Calculated properties

At the r2SCAN meta-GGA level, PdSnF6 (R-3) (remark: doubtful: two programs disagree under PBEsol) shows an a-axis lattice constant of 5.274 Å. At the DFT (PBEsol) level, GaAl2As3 (#21) shows a V/N of 23 A^3/atom. According to DFT (PBEsol), wolframite-type ZnMoO4 (-4.5% biaxial strain in the (100) plane) has an E(ε) − E(0) of 33.65 meV per atom and a direction-averaged in-plane stress σ_ip (positive for tension) of -11.38 GPa. According to HSE06 hybrid DFT, V5Ge (#65) has a formation energy from the elements of -0.3 eV/atom. According to r2SCAN meta-GGA, CaAg2SiS4 (#23) (remark: without LO-TO splitting) has a highest optical phonon frequency at Γ of 509 cm-1. According to DFT (PBEsol), CsAgAsCl6 (#5) (+1% uniaxial strain along [001]) (remark: without LO-TO splitting) has a highest optical phonon frequency at Γ of 285 cm-1. At the r2SCAN meta-GGA level, Hf2Pb (#140) shows a mean density of states in a window of roughly ±0.2 eV centred on E_F of 0.348 states/eV per atom. According to HSE06 hybrid DFT, ordered Sr0.75Ca0.25Se (#65) has a calculated band gap E_g of 3.1 eV. At the B3LYP level, Ca2Sc2O5 (#123) shows a V/N of 14 A^3/atom. According to SevenNet-0 (machine-learned potential), Y2PtTe (#166) has a formation energy from the elements of -1.3 eV/atom. According to MACE-MPA-0 (machine-learned potential), Mn6GaSn2Si3 (#65) (at 8 GPa) (remark: doubtful: it relaxed to a cell whose proportions differ from the given one's by over 8%) has a lowest optical phonon frequency at Γ (imaginary shown as negative) of 91.20 cm-1. At the MACE-MPA-0 (machine-learned potential) level, V5Cu (Cmmm) shows a V/N of 13 A^3/atom. According to DFT (PBEsol), Sc7Ti (#187) has a V/N of 23 A^3/atom. At the r2SCAN meta-GGA level, RbAgSiF6 (#149) shows a lowest optical phonon frequency at Γ (imaginary shown as negative) of -28.04 cm-1, a one-third of the trace of the high-frequency dielectric tensor of 1.924, a n_∞ (orientational average) of 1.387 and a double refraction (n_e − n_o) of -0.042. At the MACE-MPA-0+D3(BJ) (machine-learned potential) level, TiNBr (#166) (-2% uniaxial strain along [11-20]) (remark: without LO-TO splitting) shows a highest optical phonon frequency at Γ of 527 cm-1. According to DFT (PBEsol), ZrNb2Pd3Zn6 (Imm2) has a mean density of states in a window of roughly ±0.4 eV centred on E_F of 0.392 states/eV per atom, a VRH shear modulus G of 33.73 GPa, a Hill-averaged Young's modulus of 94.36 GPa, a Hill-averaged Poisson ratio of 0.399, a speed of sound (longitudinal, polycrystalline) of 4.706 km/s and a polycrystalline transverse sound velocity of 1.931 km/s.